Task: estimate the r2SCAN+SOC result for elpasolite CuF6K2Na (remark: not the ground state).
Answer: net magnetic moment μ 0.20 μ_B/atom

Task: estimate the r2SCAN+SOC result for neutral Al on the Ti site in Al5TiW2 (P4/mmm) (32-site supercell).
Answer: electronic DOS in a window of about ±0.4 eV centered on the Fermi energy 0.524 states/eV per atom

In the lab, undoped AgInTe2 (chalcopyrite, I-42d) shows a band gap of 0.96 eV.
Task: estimate the hybrid DFT (HSE06) result for a Se-for-Te substitution in chalcopyrite AgInTe2 (1 out of 16).
Answer: computed width of the largest electronic gap close to EF 0.970 eV and computed energy separation between the highest filled and lowest empty states 0.970 eV

Q: What does HSE12 give for the (11-20) surface of La2ZnVO6 (R-3) (11.1 Å film)?
A: The net magnetic moment μ is 0.10 μ_B/atom.

Q: What does PET-OMat-S (machine-learned potential) give for Co2FeNiPd (P-1)?
A: The transverse elastic wave velocity in the polycrystal is 2.687 km s⁻¹ and the Debye temperature from elastic constants is 390.7 K.

Q: What does DFT (r2SCAN) give for a (110) surface slab of CuMoZr2 (around 7 angstroms thick, outermost copper swapped out for nickel)?
A: The electronic DOS in a window of about ±0.2 eV centered on the Fermi energy is 1.203 states/eV per atom.

Q: What does r2SCAN+D4 give for BaCa2In2Mg2 (11-20) (R-3m) (thickness t = 12.7 Å)?
A: The electronic DOS in a window of about ±0.2 eV centered on the Fermi energy is 0.717 states/eV per atom.

Q: What does vdW-DF give for Chevrel-phase AgMo6Se8?
A: The electronic DOS in a window of about ±0.4 eV centered on the Fermi energy is 0.569 states/eV per atom.